DFT results

* bare β-Si3N4(0001), surface Si atom (bonded to 3 N, and to Co of the adsorbate; 0.2 Å below the adsorbate-free surface's top heavy atom) beside intact adsorbed CoCp(CO)2, coverage 0.67 per nm²: r²SCAN ΔSCF on r²SCAN+rVV10 geometries (remark: its lab check passed, but had no case like this; the surface is metastable, as it has a lower form) Si 2p3/2 core-level binding energy (CLBE, from the surface's pre-adsorption vacuum level, aligned to one measured peak) 106.68 eV, Si 2p3/2 binding energy shift relative to the substrate peak -0.13 eV, initial-state contribution to the Si 2p3/2 core-level shift relative to the substrate peak 0.28 eV, ΔBE_final(Si 2p3/2) vs. substrate peak -0.41 eV